Computed values

GaVO4 [I41/amd]
functional: HSE
volume: 11.4 Å³/atom